Simulation summary

Calculations on Si–Ge hydrolysis (cluster: SiHF2-GeH3, model for: SiGe, reagent and solvent: water) (3 further explicit waters, in pure water, associative path) with ωB97M-V/SMD//B3LYP-D4 (remark: this method missed its lab check; ωB97M-V's barriers for Ge and SiGe are far above those from measured etch rates) yield an effective activation Gibbs energy at 25 °C (maximum rise above the lowest preceding minimum, reactants included) of 63.1 kJ mol⁻¹ and a log10 of the reaction rate per bond in 1/s from the Eyring equation for pure water at 25 °C of 1.7.
Calculations on the aqueous cleavage of the Si-O bond of Si(OH)F2-OSiH3 (a cluster model of SiO2) by water (helped by NH4⁺) (3 further explicit waters, etchant at 1 mol/L, an alternative to the lowest path found, associative path) with LC-ωPBE-D3(BJ)/SMD//B3LYP-D4 (remark: this method missed its lab check) yield an effective activation Gibbs energy at 25 °C (maximum rise above the lowest preceding minimum, reactants included) of 53.9 kJ mol⁻¹.
Calculations on HF/HCl-induced Si–O scission in Si(OSiH3)(OH)2-OSiH3 (a cluster mimicking SiO2) in aqueous medium (3 further explicit waters, etchant at 1 mol/L, its parts already together, an alternative to the lowest path found, associative path) with ωB97M-V/C-PCM//B3LYP-D4 (remark: this method missed its lab check) yield an effective activation Gibbs energy at 25 °C (maximum rise above the lowest preceding minimum, reactants included) of 69.4 kJ mol⁻¹.
With ωB97M-V/C-PCM//B3LYP-D4, we obtain for the acid attack by aqueous H3O⁺ that hydrolyzes the Si-N bond of the Si oxynitride model cluster Si(OSiH3)3-NHSiH3 (3 further explicit waters, etchant at 1 mol/L, associative path) (remark: this method missed its lab check; ωB97M-V's Si-N barriers are far below those from measured etch rates) an effective activation Gibbs energy at 25 °C (maximum rise above the lowest preceding minimum, reactants included) of 54.4 kJ mol⁻¹ and a log₁₀(k_TST/s⁻¹) per bond (25 °C, [etchant] = 1 M) of 3.3.
Calculations on the aqueous oxidation of the Ga-As bond of Ga(OH)2(H2O)-AsH2 (a cluster model of GaAs) by H2O2 (1 further explicit water, etchant at 1 mol/L, multistep oxidation) with r2SCAN-D4/SMD//B3LYP-D4 (remark: this method missed its lab check; B3LYP-D4 and ωB97M-V disagree, so the saddle may be misplaced; the metal has fewer neighbors than in many solids, so may react far more easily than its film; the metal may hold too few waters; ωB97M-V's barriers on metals are below measured ones) yield an effective activation Gibbs energy at 25 °C (maximum rise above the lowest preceding minimum, reactants included) of 64.6 kJ mol⁻¹ and a log₁₀(k_TST/s⁻¹) per bond (25 °C, [etchant] = 1 M) of 1.5.
With r2SCAN-D4/SMD//B3LYP-D4, we obtain for the aqueous cleavage of the Ga-O bond of [Ga(H2O)5-OH2]³⁺ by water (3 further explicit waters, in pure water, water exchange) (remark: this method missed its lab check; continuum solvation is poor at so high a charge; ωB97M-V's barriers on metals are below measured ones) an effective activation Gibbs energy at 25 °C (maximum rise above the lowest preceding minimum, reactants included) of 49.8 kJ mol⁻¹ and a log10 of the reaction rate per bond in 1/s from the Eyring equation for pure water at 25 °C of 4.1.
With ωB97M-V/SMD//B3LYP-D4, we obtain for the combined attack of HF and H3O⁺ on a Sc(OH)2(H2O)-NHSc(OH)2(H2O) cluster representing ScN with Sc–N bond rupture in aqueous medium (3 further explicit waters, etchant at 1 mol/L, its parts already together, a path on which the metal first binds the new group) (remark: this method missed its lab check; rough, as its top isn't a saddle; the metal has fewer neighbors than in many solids, so may react far more easily than its film; the metal may hold too few waters; ωB97M-V's barriers on metals are below measured ones; forms with a further bridge, which can be much lower, were left out) an effective activation Gibbs energy at 25 °C (maximum rise above the lowest preceding minimum, reactants included) of 68.3 kJ mol⁻¹ and a log10 of the pseudo-first-order Eyring rate constant per bond in s⁻¹ at 25 °C and 1 mol/L preassociated etchant of 0.8.
Calculations on the aqueous etch step in which water breaks the Ge-O bond of GeF3-OSiH3 (cluster model for SiGe oxide) (3 further explicit waters, in pure water, an alternative to the lowest path found, associative path) with PBE0-D3(BJ)/SMD//B3LYP-D4 (remark: this method missed its lab check; rough, as a constrained structure stands in for a saddle) yield an effective activation Gibbs energy at 25 °C (maximum rise above the lowest preceding minimum, reactants included) of 44.8 kJ mol⁻¹.
Calculations on H3O⁺-assisted Si–O scission of Si(NH2)(OH)2-OSiH3 (SiON cluster model) by HF in water (3 further explicit waters, etchant at 1 mol/L, its parts already together, associative path) with ωB97M-V/SMD//B3LYP-D4 (remark: this method missed its lab check; probably overstates the barrier, as another protonated group would leave first) yield an effective activation Gibbs energy at 25 °C (maximum rise above the lowest preceding minimum, reactants included) of 44.2 kJ mol⁻¹ and a log10 of the pseudo-first-order Eyring rate constant per bond in s⁻¹ at 25 °C and 1 mol/L preassociated etchant of 5.1.
With PBE0-D3(BJ)/SMD//B3LYP-D4, we obtain for the aqueous cleavage of the Ge-Si bond of GeH(GeH3)(SiH3)-SiH3 (a cluster model of SiGe) by F⁻ (3 further explicit waters, etchant at 1 mol/L, direct path with no adduct) (remark: this method missed its lab check; ωB97M-V's barriers for Ge and SiGe are far above those from measured etch rates) an effective activation Gibbs energy at 25 °C (maximum rise above the lowest preceding minimum, reactants included) of 182.0 kJ mol⁻¹ and a log₁₀(k_TST/s⁻¹) per bond (25 °C, [etchant] = 1 M) of -19.1.
With r2SCAN-D4/SMD//B3LYP-D4, we obtain for the aqueous hydrolysis of the germanium model compound GeH(GeH3)(OH)-GeH3 at the Ge-Ge bond (3 further explicit waters, in pure water, an alternative to the lowest path found, direct path with no adduct) (remark: this method missed its lab check; the vibrations don't confirm a saddle; ωB97M-V's barriers for Ge and SiGe are far above those from measured etch rates) an effective activation Gibbs energy at 25 °C (maximum rise above the lowest preceding minimum, reactants included) of 136.0 kJ mol⁻¹.
Calculations on Ge–Si bond cleavage in GeH2(OH)-SiH3 (a cluster model of SiGe) by OH⁻ in aqueous solution (3 further explicit waters, etchant at 1 mol/L, associative path) with DLPNO-CCSD(T)/CBS//B3LYP-D4 plus ωB97M-V/SMD solvation (remark: this method missed its lab check; ωB97M-V's barriers for Ge and SiGe are far above those from measured etch rates) yield an effective activation Gibbs energy at 25 °C (maximum rise above the lowest preceding minimum, reactants included) of 96.3 kJ mol⁻¹ and a log₁₀(k_TST/s⁻¹) per bond (25 °C, [etchant] = 1 M) of -4.1.
With PBE0-D3(BJ)/SMD//B3LYP-D4, we obtain for the aqueous oxidation of the Si-H bond of Si(OSiH3)(SiH3)2-H (a cluster model of silicon's native oxide) by H2O2 (3 further explicit waters, etchant at 1 mol/L, multistep oxidation) (remark: this method missed its lab check) an effective activation Gibbs energy at 25 °C (maximum rise above the lowest preceding minimum, reactants included) of 109.5 kJ mol⁻¹ and a log₁₀(k_TST/s⁻¹) per bond (25 °C, [etchant] = 1 M) of -6.4.
With ωB97M-V/SMD//B3LYP-D4, we obtain for the aqueous oxidation of the Si-Si bond of SiH(OH)-SiH2 in the ring SiH(OH)(SiH2)4 (a cluster model of amorphous silicon) by peracetic acid (3 further explicit waters, etchant at 1 mol/L, multistep oxidation) (remark: this method missed its lab check) an effective activation Gibbs energy at 25 °C (maximum rise above the lowest preceding minimum, reactants included) of 77.0 kJ mol⁻¹, a log₁₀(k_TST/s⁻¹) per bond (25 °C, [etchant] = 1 M) of -0.7 and an Eyring log(k2/M⁻¹ s⁻¹) per bond at 25 °C and infinite dilution of -0.7.
With PBE0-D3(BJ)/SMD//B3LYP-D4, we obtain for the aqueous cleavage of the B-O bond of [B(OH)F2-OSiH3]⁻ (a cluster model of borosilicate glass) by H3PO4 (3 further explicit waters, etchant at 1 mol/L, dissociative path) (remark: this method missed its lab check; rough, as its top isn't a saddle) an effective activation Gibbs energy at 25 °C (maximum rise above the lowest preceding minimum, reactants included) of 53.4 kJ mol⁻¹ and a log₁₀(k_TST/s⁻¹) per bond (25 °C, [etchant] = 1 M) of 3.4.
With ωB97M-V/C-PCM//B3LYP-D4, we obtain for the aqueous cleavage of the Al-N bond of Al(OH)2(H2O)-NHAl(OH)2(H2O) (a cluster model of AlN) by F⁻ (3 further explicit waters, etchant at 1 mol/L, a path on which the metal first binds the new group) (remark: this method missed its lab check; the metal has fewer neighbors than in many solids, so may react far more easily than its film; the metal may hold too few waters; ωB97M-V's barriers on metals are below measured ones; forms with a further bridge, which can be much lower, were left out) an effective activation Gibbs energy at 25 °C (maximum rise above the lowest preceding minimum, reactants included) of 41.5 kJ mol⁻¹ and a log₁₀(k_TST/s⁻¹) per bond (25 °C, [etchant] = 1 M) of 5.5.